{"formula": "a-Si₃N₄ surface bearing 4.3 NH₂ groups and 4.3 NH groups per nm²", "case": "reaction RuO4 → RuO4* (in which the surface's Si-N bond parts) at a full inhibitor layer of butylamine (bound by BuNH2 → C4H11N*; 1.7 per nm²), less one molecule per cell,, 1.16 nm² cell, gas at 10 Pa", "xc": "transition-state theory on HSE06-D3(BJ)//r2SCAN+rVV10", "remark": "not checked against measurements; a lower path may exist; from a constrained structure, not a true saddle; its edge-sharing tetrahedra may be unusually reactive; one patch of a glass that a learned potential made; other bonds change too; the adsorbed precursor is ionized, so this holds only at about one per cell; the slab has a lower form; with estimated vibrations", "log10 of the net rate per site in s⁻¹, ignoring competing reactions (150 °C)": -11.8, "log10 of the net rate per site in s⁻¹, ignoring competing reactions (250 °C)": -9.4, "log10 of the net rate per site in s⁻¹, ignoring competing reactions (350 °C)": -7.7}
{"formula": "amorphous SiO₂ surface bearing 4.1 OH groups per nm²", "case": "reaction O-H* + MoO2Cl2 → O-MoO2Cl* + HCl at a full inhibitor layer of butylphosphonic acid (bound by BuPO3H2 + OH* → PC4H10O3* + H2O; 3.4 per nm²), 1.45 nm² cell, gas at 10 Pa", "xc": "transition-state theory on r2SCAN+rVV10", "remark": "not checked against measurements; an unconfirmed saddle; one patch of a glass that a learned potential made; the separated products may be too high; the slab has a lower form; with estimated vibrations", "log10 of the net rate per site in s⁻¹, ignoring competing reactions (250 °C)": -12.5, "log10 of the net rate per site in s⁻¹, ignoring competing reactions (400 °C)": -9.8, "log10 of the net rate per site in s⁻¹, ignoring competing reactions (550 °C)": -8.0}